Simulation summary

r2SCAN gives lanthanum(III) molybdate (C2/c, monoclinic) a conduction-band effective mass of 5.60 m_e.

r²SCAN+rVV10 gives BiAsO3 (P21/m, monoclinic) a conduction-band effective mass of 0.64 m_e.

r²SCAN+rVV10 predicts that indium sulfide (I41md, tetragonal) has a conduction-band effective mass of 0.31 m_e.

r2SCAN gives Ca4ErO(BO3)3 (Cm) a conduction-band effective mass of 0.65 m_e.

r²SCAN+U predicts that MgMo2O2(PO4)2 (P1, triclinic) has a conduction-band effective mass of 1.60 m_e.

r2SCAN predicts that Cs2CuHgF6 (I4/mmm, tetragonal) has a conduction-band effective mass of 2.60 m_e.

r2SCAN predicts that BaCa(SO4)2 (P-3m1, trigonal) has a conduction-band effective mass of 0.69 m_e.

r2SCAN predicts that K2BiUO6 (P4/m, tetragonal) has a conduction-band effective mass of 3.00 m_e.